{"formula": "La/Gd co-doped Hf0.5Zr0.5O2 (3.12/3.12 cat.%, antipolar o-phase, Pbca) with 1.56% of its O sites vacant for charge balance", "case": "stress-free, one quasi-random Hf15Zr15LaGdO63 cell", "xc": "GGA-PBEsol", "remark": "not checked against measurements", "energy relative to the polar Pca21 phase [meV per formula unit]": -11.8}
{"formula": "ordered Hf0.5Zr0.5O2", "sg": "Pc, no. 7", "case": "Sc atom occupying a Hf lattice site next to H at an interstitial site (Sc_Hf–H_i), an ordered alloy, in its lowest form at each charge", "xc": "r²SCAN", "remark": "not checked against measurements", "lowest principal value of the elastic dipole (positive if it expands the crystal) (charge 0) [eV]": -0.5, "middle principal value of the elastic dipole (positive if it expands the crystal) (charge 0) [eV]": 2.4, "highest principal value of the elastic dipole (positive if it expands the crystal) (charge 0) [eV]": 4.8}
{"formula": "isolated Ta adatom on Mo(100)", "xc": "transition-state theory on RPBE with PBEsol's prefactor", "remark": "the same calculation in r2SCAN+rVV10 missed its lab check on barriers", "rate per path of hopping in the easiest direction (25 °C) [s⁻¹]": 2.7e-10, "rate per path of hopping in the easiest direction (100 °C) [s⁻¹]": 7.1e-06, "rate per path of hopping in the easiest direction (250 °C) [s⁻¹]": 0.78, "rate per path of hopping in the easiest direction (400 °C) [s⁻¹]": 490}
{"formula": "amorphous Si3N4 surface terminated with 4.3 NH2 and 4.3 NH groups per nm²", "case": "band of the rock of NH2 bonded to Si (the higher in wavenumber of 2 such; one mode per cell) at the reacting site after the step N-H* + Hf(NMe2)4 → N-Hf(NMe2)3* + HNMe2, 1.2 nm² cell", "xc": "r2SCAN+rVV10", "remark": "such values missed their lab check in r2SCAN+rVV10; one small patch, and a learned potential made the glass; the product may have lower forms", "harmonic wavenumber [cm-1]": 911, "harmonic wavenumber with D in place of H [cm-1]": 715}
{"formula": "initially bare Ru(0001), after adsorbing 11.9 I per nm²", "case": "removal of one surface atom as RuI3(g), 0.76 nm² cell", "xc": "rev-vdW-DF2//r2SCAN+rVV10", "remark": "not checked against measurements; a rebuilt layer, which a real surface needn't reach; an upper bound", "removal energy (at the easiest site found, with any ligands taken from the surface) [eV]": 2.18}
{"formula": "monoclinic HfO2", "sg": "P21/c, no. 14", "case": "Ba atom occupying a Hf lattice site next to H at an interstitial site (Ba_Hf–H_i), net spin 1 μB at charge -2 and 0 μB at charge -3", "xc": "DD-r2SCAN + one-dimensional multiphonon theory with HSE06 coupling", "remark": "one charge is never the lowest (negative U); the host also self-traps holes; from an extrapolated curve; other routes probably dominate; such values missed their lab check badly, and real capture can be far faster", "direct multiphonon capture cross-section at 300 K (hole capture at charge -3) [cm²]": 1.8e-18}
{"formula": "amorphous Ga2O3", "case": "Ga atom (neighbours O at 1.86, 1.86 and 1.87 Å; H at 1.56 Å; nearest metal Ga at 2.96 Å; 1.56 Å from the defect) at an O vacancy holding one H (charge +1; as H on metal; the missing O was bonded to 3 Ga; nearest metals Ga at 1.9 Å, Ga at 2.2 Å, Ga at 2.2 Å, Ga at 3.2 Å and Ga at 3.4 Å)", "xc": "HSE06 ΔSCF on r2SCAN geometries", "remark": "not checked against measurements; a learned potential made the glass; without the cell's charged background, about 0.2 eV higher per unit of positive charge", "core-level Ga 2p binding-energy shift (relative to its element's mean in the defect-free film) [eV]": 0.11}
{"formula": "Si", "case": "B on a lattice site next to a Si self-interstitial (B_Si–Si_i), net spin 0 μB at charge +1 and 1 μB at charge 0", "xc": "r²SCAN", "remark": "one charge is never the lowest (negative U); from an extrapolated curve; such values missed their lab check", "relaxation energy (charge 0, from the geometry of charge +1) [eV]": 0.54, "Huang Rhys factor (charge 0, from the geometry of charge +1)": 26}
{"formula": "the aqueous equilibrium [MoO4]²⁻ + C7H6O3 ⇌ [MoO3(C7H4O3)(H2O)]²⁻", "case": "ligand, in any protonation state: salicylate", "xc": "ωB97M-V/SMD//B3LYP-D4 with 12 explicit outer waters", "remark": "not checked against measurements, and ωB97M-V/SMD's mean absolute error on binding constants is 2.5 log units", "log10 of the equilibrium constant at 25 °C": 3.0, "standard Gibbs energy of reaction at 25 °C [kJ/mol]": -17.2}
{"formula": "CH3Cl* on Al-terminated NiAl(100)", "xc": "rev-vdW-DF2", "shortest bond from adsorbate Cl to surface Al [Å]": 2.51, "longest C-H bond length within the adsorbate [Å]": 1.10, "C-Cl bond length within the adsorbate [Å]": 1.83}
{"formula": "a shorted capacitor of tetragonal (P4mm) PbTiO3 (001) between Cu(001) electrodes", "case": "17 cation planes thick, ending in TiO2, fcc Cu strained to fit the film, abrupt single-domain model, at the interface that the polarization points away from", "xc": "r2SCAN+rVV10", "remark": "not checked against measurements; the electrode is strained by up to 8.7%", "distance from the film's outermost cations to the electrode's first plane [Å]": 2.22, "buckling of the electrode's first plane [Å]": 0.00, "Bader charge of the nearer half of the electrode [e/nm²]": 2.57, "mean Bader charge of the film's outermost O [e]": -1.21, "greatest height of the film's O beyond its outermost cations [Å]": 0.29}
{"formula": "amorphous In-Ga-Zn oxide (In:Ga:Zn = 1:3:6)", "case": "O atom (neighbours Zn at 1.93 Å (which has 4 O), Zn at 1.96 Å (4 O), Zn at 1.99 Å (4 O), Zn at 2.04 Å (4 O)), defect-free, quenched sample 6", "xc": "LAK ΔSCF on r2SCAN geometries", "remark": "not checked against measurements; a learned potential made the glass", "core-level O 1s binding-energy shift (relative to its element's mean in the defect-free film) [eV]": 0.07}